Calculated properties

We ran DFT (r2SCAN) on a nanosheet of Hf$_2$ZrS$_4$Se$_2$ (uniaxial ε = +1.6% along the shortest lattice translation) and found that its in-plane transverse strain is -0.307 %.
We ran DFT-PBEsol on Ni4AuCuSn2 in R-3m and found that its a is 4.236 angstrom, its length of lattice vector c is 20.91 angstrom, its mass density is 11.23 g cm⁻³, its nearest-neighbor distance averaged over all atoms is 2.535 angstrom, its shortest Cu–neighbor distance in the first coordination shell is 2.505 angstrom and its maximum first-shell Cu–neighbour separation r$_{max}$ is 2.578 angstrom.
We ran DFT-PBE on Mg3SSe2 in I-4m2 and found that its V/N is 26 Å^3/atom.
When SrCaTiZrO6 in F-43m is calculated with DFT-PBEsol, the V/N is 13 Å^3/atom.
When In$_3$GaSe$_3$S in P3m1 (biaxially strained by -1.5% in the (0001) plane) is calculated with PET-OMat-S+D3(BJ) (machine-learned potential), the wavenumber of the lowest-lying optical phonon at the Brillouin zone centre (negative if imaginary) is 17.88 1/cm.
We ran MS2 on a sheet of WSeTe (remark: doubtful) and found that its electron affinity is 3.9 eV.
We ran rVV10 on MgGeO$_2$ in P4/nmm (remark: doubtful) and found that its directional harmonic mean hole mass ⟨1/m$_h$*⟩⁻¹ is 2.921 m0.
We ran PET-MAD-S 1.6 (machine-learned potential) on CuPb$_4$Se$_4$S$_4$ in R3m and found that its bulk modulus is 41 GPa.
We ran DFT (r2SCAN) on HfTi3Si4 in Pmmm (at 5 GPa) and found that its V/N is 15 Å^3/atom.
We ran DFT-PBEsol on V3Mn3Sn2 in Amm2 (+1.6% biaxial strain in the (001) plane, other dimensions held) and found that its magnetic moment per atom is 0.4 μB per atom.
When HgCdSTe in R3m is calculated with Stillinger-Weber (force field), the V/N is 29 Å^3/atom.
When PdPt$_3$SiGe$_3$ in Pm is calculated with DFT (r2SCAN) (remark: doubtful: it includes the strain energy of another functional's geometry), the heat of formation is -0.5 eV/atom.
When Ba$_4$Cr$_3$O$_{10}$ in I4/mmm is calculated with PBE+U, the magnetic moment per atom is 0.4 μB per atom.
We ran r²SCAN+D4 on In$_3$AlN$_4$ in Pm (biaxially strained by -1.5% in the (100) plane) and found that its directional harmonic mean hole mass ⟨1/m$_h$*⟩⁻¹ is 0.279 m0.
When AgCuO$_4$ in Amm2 (under an applied pressure of 5 GPa) is calculated with DFT-PBEsol, the maximum first-shell Ag–neighbour separation r$_{max}$ is 2.180 angstrom and the volume change is -5.606 %.
When Ga$_2$AlP$_3$ in Cmc2$_1$ (+2.4% (100) biaxial strain, out-of-plane dimension fixed) is calculated with revPBE, the computed bandgap is 1.5 eV.
We ran DFT-PBE on Mg$_2$SSe in P$\bar{4}$m2 and found that its wavenumber of the lowest-lying optical phonon at the Brillouin zone centre (negative if imaginary) is 102.8 1/cm, its direction-averaged optical dielectric constant is 4.344, its zero-frequency electronic refractive index (directional average) is 2.084 and its n$_e$ − n$_o$ is 0.002.
We ran DFT (r2SCAN) on PdNiGeSi in Pm (-3% uniaxial strain along [100]) and found that its maximum first-shell Pd–neighbour separation r$_{max}$ is 3.003 angstrom and its strain averaged over the two transverse directions is 1.170 %.
We ran DFT (LDA) on Mg$_2$Mn$_2$N in P4/mmm and found that its density of states within about 0.4 eV of the Fermi energy is 0.784 states/eV per atom and its maximum local spin moment is 2.959 Bohr magnetons.
When a nanosheet of TiSe$_2$ (ε$_{biax}$ = -0.5% in plane) is calculated with revPBE, the WF is 5.2 eV.
We ran WC on ZnSnPAs in R3m and found that its density of states within about 0.2 eV of the Fermi energy is 0.127 states/eV per atom.
When InGaSb2 in P3m1 is calculated with DFT-PBEsol, the heat of formation is -0.1 eV/atom.
We ran CHGNet 0.3.0 (machine-learned potential) on Zn$_4$Se$_3$S in Pm$\bar{3}$m and found that its wavenumber of the lowest-lying optical phonon at the Brillouin zone centre (negative if imaginary) is -104.9 1/cm.
We ran DFT-PBEsol on ScLuO$_3$ in P3m1 and found that its a is 3.453 angstrom, its length of lattice vector c is 5.591 angstrom, its mass density is 7.707 g cm⁻³, its nearest-neighbor distance averaged over all atoms is 2.137 angstrom, its shortest O–neighbor distance in the first coordination shell is 2.044 angstrom and its maximum first-shell O–neighbour separation r$_{max}$ is 2.834 angstrom.
When ScZnInO$_4$ in R3m (-1.6% [11$\bar{2}$0] uniaxial strain) is calculated with SevenNet-l3i5+D3(BJ) (machine-learned potential), the E$_{strain}$ is 1.384 meV atom⁻¹ and the applied uniaxial stress (σ > 0 for tension) is -2.170 GPa.
When GaAl$_5$Sb$_3$As$_3$ in Pm (+1.5% [001] uniaxial strain, lateral dimensions fixed) is calculated with DFT-PBEsol, the E$_{strain}$ is 2.081 meV atom⁻¹ and the applied uniaxial stress (σ > 0 for tension) is 1.739 GPa.
We ran PET-OMat-S (machine-learned potential) on NiSnTa$_2$O$_8$ in C2/m and found that its wavenumber of the lowest-lying optical phonon at the Brillouin zone centre (negative if imaginary) is 97.78 1/cm.
When V$_2$W$_3$C$_2$N$_3$ in Pm (biaxially strained by +3% in the (001) plane) is calculated with DFT (LDA), the V/N is 10 Å^3/atom.
We ran DFT-PBE on RuNiGe$_2$ in P2$_1$ (under an applied pressure of 12 GPa) and found that its a is 4.672 angstrom, its length of lattice vector b is 4.726 angstrom, its length of lattice vector c is 4.699 angstrom, its mass density is 9.764 g cm⁻³, its nearest-neighbor distance averaged over all atoms is 2.422 angstrom and its shortest Ru–neighbor distance in the first coordination shell is 2.426 angstrom.
We ran non-SCC DFTB (tight binding) on w-BN in P63mc (+2.25% shear strain between [1-100] and [11-20]) and found that its wavenumber of the lowest-lying optical phonon at the Brillouin zone centre (negative if imaginary) is 461.3 1/cm.
When Sb$_2$S$_3$ in R$\bar{3}$m is calculated with PBE+D3(BJ), the computed direct band gap is 0.208 eV. In experiments on Sb2S3 (Pnma), the smallest direct gap is 1.72 eV (single crystal, direct, optical absorption).
When W$_2$MoN$_3$ in P$\bar{6}$m2 is calculated with AM05, the density of states within about 0.2 eV of the Fermi energy is 0.515 states/eV per atom.